## Ba8SbAs3Br4 (R-3m)
r²SCAN+rVV10 results
field gradient Vzz (Sb): 5.20 ×10²¹ V/m²
field gradient's asymmetry (Sb): 0.00
quadrupole coupling size (Sb): 68.3 MHz
highest NQR line (Sb): 20.5 MHz
field gradient Vzz (As): 3.27 ×10²¹ V/m²
field gradient's asymmetry (As): 0.31

## PbSeO4 (I41/a)
r2SCAN results
distance to the next valence band: 0.16 eV